Relaxed structures from a DFT study of these cases:
- H2O adsorbed on a full inhibitor layer of 1-hexyne (bound by BuCCH → C6H9* + ½ H2; 6.1 per nm²) on bare Cu(111)
- the reaction C6H9* + H2O → BuCCH + OH* at a full inhibitor layer of 1-hexyne (bound by BuCCH → C6H9* + ½ H2; 6.1 per nm²) on bare Cu(111)

They can include metastable forms and reference structures, such as a clean host or a free molecule. Learned potentials proposed many of the starting structures, and made any amorphous part.

A slab (C54Cu108H83O), relaxed in r2SCAN+rVV10 with the first 54 atoms held:
246
Lattice="13.0813 0 0 -6.5407 11.3288 0 0 0 30" pbc="T T F"
Cu 2.907 0 6
Cu 7.267 0 6
Cu 11.628 0 6
Cu 0.727 1.259 6
Cu 5.087 1.259 6
Cu 9.448 1.259 6
Cu -1.454 2.518 6
Cu 2.907 2.518 6
Cu 7.267 2.518 6
Cu 0.727 3.776 6
Cu 5.087 3.776 6
Cu 9.448 3.776 6
Cu -1.454 5.035 6
Cu 2.907 5.035 6
Cu 7.267 5.035 6
Cu -3.634 6.294 6
Cu 0.727 6.294 6
Cu 5.087 6.294 6
Cu -1.454 7.553 6
Cu 2.907 7.553 6
Cu 7.267 7.553 6
Cu -3.634 8.811 6
Cu 0.727 8.811 6
Cu 5.087 8.811 6
Cu -5.814 10.07 6
Cu -1.453 10.07 6
Cu 2.907 10.07 6
Cu 1.454 0 8.056
Cu 5.814 0 8.056
Cu 10.174 0 8.056
Cu -0.727 1.259 8.056
Cu 3.634 1.259 8.056
Cu 7.994 1.259 8.056
Cu 1.454 2.518 8.056
Cu 5.814 2.518 8.056
Cu 10.174 2.518 8.056
Cu -0.727 3.776 8.056
Cu 3.634 3.776 8.056
Cu 7.994 3.776 8.056
Cu -2.907 5.035 8.056
Cu 1.454 5.035 8.056
Cu 5.814 5.035 8.056
Cu -0.727 6.294 8.056
Cu 3.634 6.294 8.056
Cu 7.994 6.294 8.056
Cu -2.907 7.553 8.056
Cu 1.454 7.553 8.056
Cu 5.814 7.553 8.056
Cu -5.087 8.811 8.056
Cu -0.727 8.811 8.056
Cu 3.634 8.811 8.056
Cu -2.907 10.07 8.056
Cu 1.454 10.07 8.056
Cu 5.814 10.07 8.056
Cu 2.164 1.248 10.067
Cu 6.544 1.252 10.071
Cu 10.872 1.259 10.108
Cu -0.014 2.512 10.125
Cu 4.349 2.515 10.104
Cu 8.73 2.508 10.143
Cu 2.168 3.757 10.126
Cu 6.537 3.758 10.131
Cu 10.889 3.769 10.137
Cu -0.01 5.029 10.068
Cu 4.353 5.031 10.062
Cu 8.714 5.03 10.07
Cu -2.18 6.29 10.123
Cu 2.181 6.279 10.118
Cu 6.543 6.287 10.121
Cu -0.006 7.541 10.124
Cu 4.352 7.536 10.115
Cu 8.711 7.542 10.123
Cu -2.185 8.805 10.066
Cu 2.17 8.807 10.064
Cu 6.534 8.806 10.07
Cu -4.364 10.062 10.129
Cu 0.004 10.07 10.146
Cu 4.356 10.055 10.12
Cu -2.197 11.303 10.119
Cu 2.191 11.318 10.121
Cu 6.526 11.314 10.109
Cu 0.694 1.247 12.133
Cu 5.094 1.252 12.081
Cu 2.895 2.485 12.147
Cu -3.623 6.312 12.147
Cu 0.743 6.298 12.144
Cu 5.091 6.284 12.133
Cu -3.62 8.812 12.149
Cu 5.092 8.783 12.147
Cu 2.915 10.027 12.146
Cu -5.805 10.065 12.147
Cu 5.062 11.297 12.138
Cu 2.903 0.008 12.187
Cu 7.233 2.532 12.167
Cu 11.6 2.551 12.173
Cu 5.071 3.747 12.161
Cu 0.725 3.782 12.168
Cu 9.433 3.817 12.184
Cu -1.435 5.048 12.159
Cu 2.919 5.006 12.15
Cu 7.261 5.034 12.152
Cu 2.904 7.534 12.156
Cu -1.451 7.564 12.164
Cu 7.264 7.562 12.178
Cu 0.736 8.798 12.168
Cu -1.441 10.095 12.174
Cu 0.72 11.312 12.175
Cu 9.42 1.234 12.298
C 2.141 1.094 13.605
C 11.215 1.103 13.605
C 7.759 1.177 13.627
C 0.135 4.943 13.596
C 4.471 4.921 13.575
C 8.775 4.982 13.603
C -2.1 8.686 13.592
C 2.265 8.659 13.6
C 6.605 8.706 13.598
C 11.118 2.021 14.441
C 1.762 1.665 14.64
C -0.097 5.634 14.6
C 4.276 5.576 14.611
C 8.515 5.711 14.575
C -2.348 9.364 14.602
C 6.289 9.384 14.589
C 7.574 1.785 14.692
C 2.081 9.215 14.693
H 3.89 1.784 14.765
H 4.675 3.07 14.767
O 4.551 2.261 15.289
H 9.99 3.475 15.406
C 10.899 2.887 15.584
H -1.378 3.631 15.64
H 8.677 7.515 15.605
H 1.814 3.419 15.748
C 8.198 6.533 15.727
H 7.118 6.734 15.731
H -0.052 7.42 15.676
H 4.832 10.32 15.747
H -2.188 11.108 15.737
H 6.358 11.168 15.655
C 1.422 2.396 15.843
H 6.591 3.273 15.752
C 4.029 6.289 15.841
C -0.426 6.393 15.789
H 4.579 7.241 15.821
C -2.661 10.119 15.796
C 5.92 10.165 15.752
H -3.744 10.309 15.819
H 0.333 2.496 15.9
C 7.359 2.512 15.925
H -1.52 6.486 15.851
H 2.967 6.566 15.883
C 1.835 9.917 15.932
H 2.369 10.877 15.901
H 0.77 10.184 15.98
H 8.269 3.061 16.177
H 6.196 0.928 16.82
H 10.042 1.313 16.785
C 10.808 2.09 16.893
H 11.753 1.559 17.049
H 3.903 4.502 17.043
H 5.489 5.24 17.035
C 6.961 1.646 17.128
H 3.043 1.698 17.067
C 1.953 1.755 17.131
H -0.165 4.705 17.109
H 8.162 4.9 17.121
C 4.417 5.469 17.08
H 9.702 5.729 17.051
C 0.114 5.762 17.08
H 1.21 5.777 17.061
C 8.618 5.891 17.055
H -2.606 8.392 17.096
H 5.949 8.506 17.131
H -1.13 9.333 17.096
C -2.222 9.418 17.088
H 7.446 9.407 17.074
C 6.356 9.522 17.074
H 1.583 0.726 17.201
H 1.719 8.169 17.193
H 3.305 8.907 17.15
C 2.234 9.135 17.19
H 7.833 1.074 17.455
H 5.455 2.886 18.003
H 9.502 3.383 18.008
C 10.502 2.954 18.11
H -1.89 3.806 18.135
H -4.443 7.707 18.218
H 6.336 11.325 18.246
C 6.437 2.491 18.281
H 1.915 3.567 18.281
H -1.498 6.471 18.303
C -0.402 6.456 18.333
C 8.216 6.698 18.281
H 7.128 6.829 18.282
H -0.094 7.507 18.326
H -3.789 10.222 18.313
C -2.695 10.162 18.327
C 5.917 10.314 18.298
H 4.828 10.442 18.277
H -2.345 11.199 18.276
C 1.545 2.539 18.369
H 0.452 2.618 18.41
H 7.088 3.364 18.42
C 4.094 6.19 18.38
H 3.023 6.419 18.408
H 4.602 7.162 18.391
C 1.915 9.896 18.469
H 0.848 10.15 18.481
H 2.447 10.854 18.453
H 9.902 1.336 19.425
C 10.591 2.185 19.421
H 5.72 0.836 19.493
C 6.35 1.724 19.593
H 11.598 1.787 19.581
H 3.157 1.851 19.646
H 3.966 4.429 19.638
H 5.557 5.187 19.628
C 4.483 5.392 19.616
C 0.063 5.787 19.619
H -3.344 5.909 19.617
C 8.651 6.036 19.582
C -2.234 9.519 19.627
C 6.338 9.659 19.607
C 2.065 1.913 19.656
H -0.294 4.755 19.678
H 8.205 5.043 19.686
H 1.155 5.754 19.679
H -2.6 8.492 19.71
H 5.918 8.653 19.7
C 2.282 9.135 19.734
H -1.143 9.482 19.686
H 7.425 9.562 19.669
H 1.681 0.897 19.782
H 1.744 8.186 19.795
H 3.351 8.908 19.759
H 7.339 1.386 19.915
H 10.342 2.819 20.274
H 5.931 2.34 20.392
H 1.771 2.493 20.534
H 4.233 5.929 20.533
H -0.303 6.318 20.5
H 8.355 6.627 20.451
H -2.595 10.073 20.497
H 6.004 10.239 20.47
H 2.042 9.712 20.629

A slab (C54Cu108H83O), relaxed in r2SCAN+rVV10 with the first 54 atoms held:
246
Lattice="13.0813 0 0 -6.5407 11.3288 0 0 0 30" pbc="T T F"
Cu 2.907 0 6
Cu 7.267 0 6
Cu 11.628 0 6
Cu 0.727 1.259 6
Cu 5.087 1.259 6
Cu 9.448 1.259 6
Cu -1.454 2.518 6
Cu 2.907 2.518 6
Cu 7.267 2.518 6
Cu 0.727 3.776 6
Cu 5.087 3.776 6
Cu 9.448 3.776 6
Cu -1.454 5.035 6
Cu 2.907 5.035 6
Cu 7.267 5.035 6
Cu -3.634 6.294 6
Cu 0.727 6.294 6
Cu 5.087 6.294 6
Cu -1.454 7.553 6
Cu 2.907 7.553 6
Cu 7.267 7.553 6
Cu -3.634 8.811 6
Cu 0.727 8.811 6
Cu 5.087 8.811 6
Cu -5.814 10.07 6
Cu -1.453 10.07 6
Cu 2.907 10.07 6
Cu 1.454 0 8.056
Cu 5.814 0 8.056
Cu 10.174 0 8.056
Cu -0.727 1.259 8.056
Cu 3.634 1.259 8.056
Cu 7.994 1.259 8.056
Cu 1.454 2.518 8.056
Cu 5.814 2.518 8.056
Cu 10.174 2.518 8.056
Cu -0.727 3.776 8.056
Cu 3.634 3.776 8.056
Cu 7.994 3.776 8.056
Cu -2.907 5.035 8.056
Cu 1.454 5.035 8.056
Cu 5.814 5.035 8.056
Cu -0.727 6.294 8.056
Cu 3.634 6.294 8.056
Cu 7.994 6.294 8.056
Cu -2.907 7.553 8.056
Cu 1.454 7.553 8.056
Cu 5.814 7.553 8.056
Cu -5.087 8.811 8.056
Cu -0.727 8.811 8.056
Cu 3.634 8.811 8.056
Cu -2.907 10.07 8.056
Cu 1.454 10.07 8.056
Cu 5.814 10.07 8.056
Cu 6.532 1.249 10.069
Cu 2.17 1.253 10.064
Cu 10.896 1.255 10.064
Cu 4.357 2.497 10.118
Cu 8.714 2.504 10.12
Cu 2.191 3.766 10.119
Cu 6.527 3.758 10.103
Cu 10.88 3.755 10.132
Cu -0.017 5.022 10.096
Cu 4.337 5.033 10.103
Cu 8.703 5.026 10.064
Cu -2.194 6.279 10.109
Cu 2.196 6.284 10.13
Cu 6.527 6.292 10.121
Cu -0.002 7.531 10.119
Cu 4.35 7.548 10.137
Cu 8.707 7.54 10.12
Cu -2.189 8.803 10.062
Cu 2.173 8.806 10.069
Cu 6.531 8.809 10.067
Cu -4.359 10.056 10.12
Cu -0.002 10.057 10.127
Cu 4.36 10.07 10.124
Cu -2.188 11.304 10.122
Cu 2.167 11.316 10.124
Cu 6.536 11.322 10.125
Cu 0.009 2.523 10.155
Cu 9.454 1.261 12.144
Cu 2.921 2.476 12.143
Cu 7.259 2.499 12.143
Cu 5.063 3.731 12.13
Cu -1.483 5.014 12.141
Cu 7.212 5.018 12.128
Cu 0.715 6.297 12.135
Cu 9.406 6.283 12.126
Cu -1.456 7.519 12.125
Cu -5.792 10.086 12.143
Cu 2.918 10.09 12.147
Cu 11.635 0.018 12.165
Cu 5.09 1.212 12.151
Cu 0.745 1.258 12.176
Cu -1.433 2.536 12.168
Cu 0.743 3.782 12.203
Cu 9.399 3.773 12.166
Cu 5.058 6.336 12.169
Cu 2.896 7.597 12.188
Cu 7.256 7.57 12.168
Cu -3.611 8.787 12.157
Cu 0.724 8.801 12.154
Cu 5.105 8.832 12.156
Cu -1.457 10.041 12.156
Cu -3.634 11.31 12.161
Cu 0.716 11.324 12.184
Cu 2.905 5.013 12.271
C 2.277 1.117 13.604
C 6.601 1.143 13.605
C 10.978 1.143 13.586
C 4.728 4.872 13.6
C 8.671 4.919 13.559
C -2.039 8.588 13.608
C 6.675 8.74 13.594
C 2.231 8.766 13.61
C 1.325 5.006 13.656
H -0.664 5.236 14.45
C 4.663 5.804 14.425
H -1.872 6.199 14.384
O -1.641 5.259 14.456
C 8.458 5.635 14.55
C 6.356 1.847 14.598
C 10.63 1.796 14.583
C -2.193 9.257 14.641
C 2.004 9.492 14.593
C 6.47 9.472 14.577
C 2.145 1.674 14.703
C 1.191 5.586 14.748
H 3.507 7.214 15.413
H 6.598 3.625 15.648
H 10.517 3.578 15.643
C 4.452 6.677 15.563
H 8.658 7.427 15.599
H 5.219 7.461 15.576
H -6.509 11.275 15.62
H 2.245 11.296 15.6
H 4.997 2.931 15.745
C 8.233 6.424 15.742
C 1.728 10.337 15.74
H 9.138 2.518 15.842
C 10.235 2.526 15.768
C 6.064 2.67 15.754
H 0.043 7.004 15.75
C 6.168 10.262 15.753
H 5.078 10.387 15.818
H 0.658 10.582 15.753
H -1.851 10.967 15.777
C 1.951 2.385 15.947
H 2.484 3.344 15.887
H 7.154 6.578 15.863
C -2.395 10.015 15.854
H -3.456 10.29 15.93
H 0.888 2.652 16.037
C 0.883 6.323 15.962
H 1.723 6.974 16.217
H 3.749 5.065 16.814
H -0.203 4.7 16.897
H -3.186 5.733 16.936
C 4.451 5.905 16.889
H -1.139 1.984 16.973
H 5.44 5.456 17.036
C 8.803 5.779 17.013
H -5.286 9.633 17.031
H 10.586 0.892 17.137
H 3.469 1.409 17.132
H 7.501 1.761 17.079
C 6.433 2.002 17.083
C 10.849 1.951 17.051
H 8.46 4.74 17.071
H -2.434 8.262 17.107
H 6.401 8.586 17.092
H -0.876 9.062 17.057
C -1.955 9.248 17.109
H 3.216 9.49 17.055
C 6.699 9.638 17.051
C 2.141 9.701 17.074
H 1.898 0.638 17.213
H 5.912 1.041 17.16
C 2.395 1.614 17.196
C 0.547 5.449 17.178
H 1.641 8.734 17.17
H 1.444 4.9 17.475
H 3.064 7.121 17.992
H -0.945 6.687 18.1
C 4.094 6.767 18.092
H 4.717 7.669 18.094
H 8.796 0.205 18.205
H 10.709 3.749 18.212
H 6.62 3.825 18.206
H -4.357 7.567 18.21
H -0.02 0.071 18.279
H 9.298 2.728 18.314
C 10.395 2.703 18.292
C 6.103 2.862 18.294
H 5.032 3.097 18.291
C 8.386 6.526 18.273
H 7.291 6.573 18.313
H 5.102 10.383 18.271
C 6.198 10.353 18.297
C 1.794 10.544 18.292
H 0.712 10.72 18.311
C 0.037 6.273 18.352
C -2.297 9.984 18.396
H -3.376 10.171 18.426
H -1.827 10.974 18.383
C 2.083 2.373 18.478
H 1.014 2.614 18.501
H 2.605 3.337 18.457
H 0.696 7.136 18.504
H 3.628 5.136 19.444
C 4.254 6.032 19.416
H -0.69 4.597 19.527
H -3.072 5.838 19.539
C 8.917 5.885 19.547
H -1.07 2.072 19.597
C 10.918 2.096 19.586
C 6.485 2.2 19.612
C -0.048 5.474 19.645
H 5.288 5.712 19.568
C -1.868 9.23 19.646
H -5.333 9.642 19.646
H 3.314 9.734 19.616
C 6.657 9.686 19.587
C 2.231 9.886 19.594
H 10.569 1.067 19.706
H 5.988 1.233 19.728
C 2.47 1.615 19.739
H 7.562 2.017 19.666
H 8.548 4.861 19.654
H -2.354 8.252 19.7
H 6.288 8.659 19.65
H 1.763 8.905 19.715
H -0.788 9.061 19.652
H 1.944 0.659 19.801
H 3.542 1.402 19.757
H 0.94 5.118 19.948
H 3.969 6.663 20.261
H 8.613 6.445 20.434
H 10.589 2.665 20.458
H 6.208 2.821 20.467
H -0.453 6.076 20.462
H 6.297 10.225 20.466
H 1.961 10.493 20.462
H 2.228 2.187 20.638
H -2.126 9.78 20.554

A slab (C54Cu108H81), relaxed in r2SCAN+rVV10 with the first 54 atoms held:
243
Lattice="13.0813 0 0 -6.5407 11.3288 0 0 0 30" pbc="T T F"
Cu 2.907 0 6
Cu 7.267 0 6
Cu 11.628 0 6
Cu 0.727 1.259 6
Cu 5.087 1.259 6
Cu 9.448 1.259 6
Cu -1.454 2.518 6
Cu 2.907 2.518 6
Cu 7.267 2.518 6
Cu 0.727 3.776 6
Cu 5.087 3.776 6
Cu 9.448 3.776 6
Cu -1.454 5.035 6
Cu 2.907 5.035 6
Cu 7.267 5.035 6
Cu -3.634 6.294 6
Cu 0.727 6.294 6
Cu 5.087 6.294 6
Cu -1.454 7.553 6
Cu 2.907 7.553 6
Cu 7.267 7.553 6
Cu -3.634 8.811 6
Cu 0.727 8.811 6
Cu 5.087 8.811 6
Cu -5.814 10.07 6
Cu -1.453 10.07 6
Cu 2.907 10.07 6
Cu 1.454 0 8.056
Cu 5.814 0 8.056
Cu 10.174 0 8.056
Cu -0.727 1.259 8.056
Cu 3.634 1.259 8.056
Cu 7.994 1.259 8.056
Cu 1.454 2.518 8.056
Cu 5.814 2.518 8.056
Cu 10.174 2.518 8.056
Cu -0.727 3.776 8.056
Cu 3.634 3.776 8.056
Cu 7.994 3.776 8.056
Cu -2.907 5.035 8.056
Cu 1.454 5.035 8.056
Cu 5.814 5.035 8.056
Cu -0.727 6.294 8.056
Cu 3.634 6.294 8.056
Cu 7.994 6.294 8.056
Cu -2.907 7.553 8.056
Cu 1.454 7.553 8.056
Cu 5.814 7.553 8.056
Cu -5.087 8.811 8.056
Cu -0.727 8.811 8.056
Cu 3.634 8.811 8.056
Cu -2.907 10.07 8.056
Cu 1.454 10.07 8.056
Cu 5.814 10.07 8.056
Cu 2.169 1.253 10.075
Cu 6.544 1.25 10.068
Cu 10.866 1.254 10.109
Cu -0.01 2.507 10.127
Cu 4.348 2.521 10.104
Cu 8.726 2.499 10.143
Cu 2.166 3.76 10.13
Cu 6.532 3.761 10.13
Cu 10.889 3.762 10.127
Cu -0.011 5.026 10.068
Cu 4.351 5.034 10.066
Cu 8.711 5.027 10.066
Cu -2.183 6.286 10.123
Cu 2.177 6.28 10.12
Cu 6.539 6.288 10.122
Cu -0.01 7.538 10.125
Cu 4.352 7.538 10.118
Cu 8.709 7.54 10.122
Cu -2.188 8.801 10.066
Cu 2.17 8.806 10.063
Cu 6.535 8.809 10.068
Cu -4.363 10.063 10.129
Cu 0.001 10.063 10.136
Cu 4.362 10.059 10.124
Cu -2.198 11.302 10.11
Cu 2.193 11.316 10.116
Cu 6.53 11.319 10.118
Cu 5.09 1.251 12.062
Cu -3.629 6.306 12.145
Cu 0.734 6.291 12.147
Cu 5.091 6.29 12.146
Cu -3.623 8.808 12.147
Cu 2.93 10.026 12.137
Cu -5.804 10.072 12.149
Cu 0.725 11.293 12.146
Cu 2.909 0.005 12.183
Cu 0.721 1.249 12.153
Cu 2.915 2.514 12.161
Cu 11.605 2.523 12.158
Cu 7.214 2.554 12.158
Cu 0.715 3.777 12.175
Cu 5.069 3.764 12.174
Cu 9.439 3.796 12.161
Cu -1.448 5.033 12.15
Cu 2.913 5.017 12.152
Cu 7.265 5.043 12.151
Cu 2.904 7.533 12.159
Cu -1.458 7.559 12.169
Cu 7.264 7.561 12.173
Cu 0.737 8.79 12.162
Cu 5.102 8.788 12.15
Cu -1.44 10.094 12.162
Cu 5.073 11.316 12.154
Cu 9.398 1.225 12.335
C 2.244 1.136 13.6
C 11.163 1.115 13.623
C 7.758 1.195 13.603
C 0.082 4.927 13.596
C 4.448 4.92 13.59
C 8.802 4.938 13.588
C -2.094 8.692 13.594
C 2.28 8.663 13.595
C 6.625 8.7 13.599
C 7.164 1.877 14.461
C 10.964 1.919 14.55
C 1.978 1.882 14.557
C 4.252 5.633 14.587
C -0.149 5.664 14.569
C 8.569 5.666 14.567
C 2.082 9.303 14.638
C -2.333 9.436 14.559
C 6.39 9.409 14.591
H 5.443 2.619 15.386
C 6.526 2.562 15.57
H 6.868 3.607 15.579
H -1.918 3.689 15.646
H 2.139 3.68 15.6
H -4.296 7.441 15.637
H 0.037 7.459 15.612
H -2.132 11.224 15.621
C 1.679 2.69 15.721
C 10.632 2.729 15.703
H 9.563 2.98 15.651
C -0.439 6.476 15.733
C 8.29 6.465 15.742
H 4.517 7.37 15.709
C -2.626 10.248 15.723
H -3.702 10.471 15.74
H 2.319 11.051 15.738
H 6.596 11.187 15.654
H 0.596 2.873 15.761
C 4.001 6.402 15.786
H 2.931 6.646 15.834
H -1.519 6.677 15.765
H 7.215 6.687 15.776
C 1.822 10.075 15.832
C 6.105 10.21 15.764
H 5.028 10.428 15.793
H 0.747 10.302 15.877
H 6.399 0.876 16.913
C 6.81 1.892 16.922
H 10.441 1.046 17.037
H 7.893 1.778 17.044
H 3.244 1.912 16.982
C 2.156 2.035 17.023
C 10.949 2.018 17.026
H 5.519 5.492 17.017
H 9.815 5.633 17.024
H 1.105 5.711 17.034
C 0.014 5.822 17.045
C 8.729 5.778 17.042
H -1.122 9.411 17.025
H 7.625 9.375 17.048
C -2.205 9.577 17.036
H 1.742 1.022 17.084
H 12.021 1.794 17.066
H 3.978 4.665 17.059
H -0.388 4.804 17.094
H 8.295 4.773 17.076
C 4.437 5.66 17.056
H 6.09 8.54 17.128
H -2.66 8.582 17.091
H 3.342 9.219 17.104
C 2.258 9.382 17.128
C 6.542 9.537 17.071
H 1.805 8.386 17.175
H 5.155 2.761 17.989
C 6.241 2.664 18.104
H 6.631 3.688 18.088
H 0.068 0.011 18.243
H 4.392 0.06 18.191
C 10.542 2.825 18.25
H 9.464 3.018 18.213
H -2.062 3.811 18.211
H 2.171 3.839 18.195
H -0.014 7.617 18.232
C 1.764 2.823 18.264
H 0.675 2.943 18.285
C 4.067 6.401 18.333
C -0.419 6.6 18.279
H 2.984 6.569 18.349
C 8.323 6.551 18.288
H -1.51 6.717 18.265
H 7.237 6.702 18.278
H 4.52 7.399 18.319
H -4.321 7.555 18.255
C 6.159 10.342 18.305
C -2.596 10.39 18.261
H 5.075 10.506 18.306
H -3.68 10.551 18.253
H 2.327 11.178 18.306
C 1.877 10.181 18.366
H 0.793 10.347 18.364
C 6.563 2.018 19.444
H 6.147 1.008 19.508
H 10.407 1.159 19.636
H 7.644 1.934 19.59
H -1.109 1.965 19.64
H 3.323 2.062 19.57
C 10.895 2.135 19.56
C 2.234 2.166 19.555
H 4.03 4.669 19.64
H 8.279 4.859 19.647
H 5.576 5.515 19.619
H -3.265 5.721 19.63
C 4.492 5.659 19.593
H 1.096 5.828 19.63
C 0.009 5.934 19.579
C 8.732 5.853 19.578
H -5.418 9.53 19.645
H -1.102 9.587 19.619
C -2.185 9.729 19.57
C 6.58 9.668 19.604
H 1.811 1.163 19.662
H -0.419 4.931 19.667
H -2.647 8.743 19.674
H 6.122 8.68 19.702
H 3.374 9.352 19.703
C 2.291 9.503 19.664
H 1.821 8.52 19.761
H 6.158 2.598 20.276
H 1.941 2.748 20.431
H 10.586 2.73 20.422
H -0.312 6.511 20.45
H -2.482 10.33 20.432
H 4.206 6.206 20.494
H 8.421 6.422 20.457
H 2.005 10.096 20.535
H 6.285 10.26 20.474

A slab (C48Cu108H73O), relaxed in r2SCAN+rVV10 with the first 54 atoms held:
230
Lattice="13.0813 0 0 -6.5407 11.3288 0 0 0 30" pbc="T T F"
Cu 2.907 0 6
Cu 7.267 0 6
Cu 11.628 0 6
Cu 0.727 1.259 6
Cu 5.087 1.259 6
Cu 9.448 1.259 6
Cu -1.454 2.518 6
Cu 2.907 2.518 6
Cu 7.267 2.518 6
Cu 0.727 3.776 6
Cu 5.087 3.776 6
Cu 9.448 3.776 6
Cu -1.454 5.035 6
Cu 2.907 5.035 6
Cu 7.267 5.035 6
Cu -3.634 6.294 6
Cu 0.727 6.294 6
Cu 5.087 6.294 6
Cu -1.454 7.553 6
Cu 2.907 7.553 6
Cu 7.267 7.553 6
Cu -3.634 8.811 6
Cu 0.727 8.811 6
Cu 5.087 8.811 6
Cu -5.814 10.07 6
Cu -1.453 10.07 6
Cu 2.907 10.07 6
Cu 1.454 0 8.056
Cu 5.814 0 8.056
Cu 10.174 0 8.056
Cu -0.727 1.259 8.056
Cu 3.634 1.259 8.056
Cu 7.994 1.259 8.056
Cu 1.454 2.518 8.056
Cu 5.814 2.518 8.056
Cu 10.174 2.518 8.056
Cu -0.727 3.776 8.056
Cu 3.634 3.776 8.056
Cu 7.994 3.776 8.056
Cu -2.907 5.035 8.056
Cu 1.454 5.035 8.056
Cu 5.814 5.035 8.056
Cu -0.727 6.294 8.056
Cu 3.634 6.294 8.056
Cu 7.994 6.294 8.056
Cu -2.907 7.553 8.056
Cu 1.454 7.553 8.056
Cu 5.814 7.553 8.056
Cu -5.087 8.811 8.056
Cu -0.727 8.811 8.056
Cu 3.634 8.811 8.056
Cu -2.907 10.07 8.056
Cu 1.454 10.07 8.056
Cu 5.814 10.07 8.056
Cu 2.18 1.25 10.083
Cu 6.528 1.251 10.098
Cu 10.87 1.255 10.117
Cu -0.022 2.522 10.102
Cu 4.361 2.513 10.111
Cu 8.728 2.501 10.136
Cu 2.166 3.759 10.134
Cu 6.535 3.763 10.126
Cu 10.891 3.764 10.131
Cu -0.011 5.03 10.07
Cu 4.347 5.031 10.065
Cu 8.711 5.025 10.065
Cu -2.182 6.287 10.12
Cu 2.175 6.281 10.12
Cu 6.536 6.289 10.123
Cu -0.011 7.537 10.124
Cu 4.35 7.536 10.117
Cu 8.708 7.541 10.122
Cu -2.191 8.804 10.062
Cu 2.172 8.808 10.065
Cu 6.533 8.803 10.066
Cu -4.365 10.064 10.136
Cu 0.004 10.06 10.129
Cu 4.361 10.058 10.127
Cu -2.183 11.315 10.118
Cu 2.196 11.317 10.107
Cu 6.518 11.304 10.099
Cu 0.706 1.254 12.061
Cu 5.137 1.254 12.141
Cu 2.848 2.538 12.142
Cu 5.08 3.79 12.146
Cu 7.273 5.055 12.149
Cu -3.627 6.308 12.141
Cu 0.727 6.285 12.147
Cu 5.086 6.295 12.15
Cu 5.097 8.786 12.148
Cu 2.933 10.025 12.137
Cu -1.427 10.064 12.136
Cu 0.74 11.278 12.136
Cu 11.61 2.523 12.17
Cu 7.236 2.573 12.154
Cu 0.708 3.755 12.19
Cu 9.448 3.801 12.161
Cu -1.443 5.034 12.154
Cu 2.902 5.021 12.158
Cu 2.9 7.533 12.16
Cu -1.462 7.556 12.172
Cu 7.26 7.565 12.173
Cu -3.63 8.801 12.156
Cu 0.74 8.78 12.161
Cu -5.819 10.088 12.161
Cu -3.692 11.29 12.157
Cu 5.077 11.317 12.167
Cu 9.402 1.225 12.32
O 3.624 1.262 13.504
C 11.14 1.116 13.63
C 7.742 1.188 13.582
C 0.086 4.928 13.595
C 4.443 4.903 13.585
C 8.819 4.947 13.586
C -2.094 8.706 13.594
C 2.277 8.665 13.596
C 6.612 8.7 13.598
H 3.452 1.456 14.431
C 7.173 1.9 14.435
C 10.947 1.937 14.543
C -0.129 5.635 14.593
C 4.228 5.625 14.572
C 8.551 5.657 14.569
C 2.084 9.31 14.637
C -2.284 9.42 14.591
C 6.379 9.404 14.593
H 5.476 2.668 15.379
C 6.56 2.597 15.55
H 6.914 3.638 15.553
H -1.949 3.737 15.587
H 8.679 7.438 15.644
C 10.632 2.765 15.687
H 9.554 2.981 15.668
C 8.231 6.439 15.745
H 4.535 7.345 15.708
H 0.077 7.403 15.674
H 2.309 11.064 15.733
H -1.936 11.166 15.674
H 6.558 11.188 15.663
C -0.396 6.416 15.781
C 3.969 6.404 15.763
H -1.476 6.616 15.839
H 7.146 6.608 15.776
H 2.911 6.698 15.773
C 1.819 10.085 15.829
C -2.532 10.245 15.754
C 6.092 10.199 15.769
H 5.011 10.395 15.81
H -3.586 10.562 15.752
H 0.741 10.302 15.871
H 6.47 0.9 16.881
C 6.851 1.927 16.9
H 10.58 1.092 17.046
H 7.936 1.84 17.027
H -0.976 1.954 17.038
C 11.019 2.096 17.013
H 5.388 5.373 17.014
H 1.173 5.635 17.044
C 4.326 5.64 17.045
H 9.79 5.681 17.032
C 8.698 5.772 17.045
H 7.638 9.373 17.029
H -0.313 4.713 17.104
H 3.775 4.692 17.058
H 8.314 4.746 17.076
C 0.082 5.735 17.072
H 6.107 8.535 17.139
H -2.743 8.591 17.124
H 3.339 9.226 17.098
H -1.141 9.295 17.098
C 2.257 9.398 17.126
C -2.207 9.546 17.079
C 6.554 9.533 17.071
H 1.796 8.405 17.181
H 5.162 2.724 17.967
C 6.251 2.675 18.082
H 6.598 3.714 18.066
H 0.123 0.003 18.242
H 4.49 0.036 18.213
C 10.571 2.888 18.234
H 9.484 3.018 18.2
H -2.091 3.899 18.188
C 4.026 6.427 18.312
C -0.346 6.492 18.321
C 8.248 6.521 18.29
H -1.437 6.603 18.318
H 7.157 6.627 18.271
H 2.961 6.683 18.334
H 4.558 7.385 18.28
H 0.053 7.513 18.285
H 8.644 7.542 18.265
C 6.193 10.344 18.306
C -2.563 10.398 18.289
H 5.112 10.529 18.31
H -3.637 10.623 18.268
H 2.343 11.201 18.293
C 1.888 10.205 18.362
H 0.805 10.375 18.367
C 6.606 2.044 19.422
H 6.239 1.017 19.488
C 10.967 2.224 19.545
H 10.529 1.225 19.628
H 7.69 2.012 19.566
H -1.029 2.11 19.615
H 3.868 4.719 19.639
H 8.258 4.827 19.647
H 5.471 5.45 19.604
H 1.188 5.717 19.647
C 4.4 5.673 19.579
H 9.762 5.743 19.641
C 0.099 5.811 19.608
C 8.674 5.836 19.582
H -5.399 9.498 19.641
C -2.202 9.722 19.605
C 6.602 9.659 19.604
H -0.319 4.803 19.682
H 6.123 8.68 19.699
H -2.712 8.759 19.704
H 3.392 9.375 19.69
H -1.128 9.527 19.664
C 2.31 9.533 19.661
H 1.835 8.554 19.77
H 6.175 2.606 20.254
H 10.635 2.807 20.406
H 4.158 6.248 20.476
H -0.22 6.37 20.49
H 8.338 6.393 20.459
H 2.037 10.136 20.53
H -2.478 10.336 20.464
H 6.322 10.254 20.476
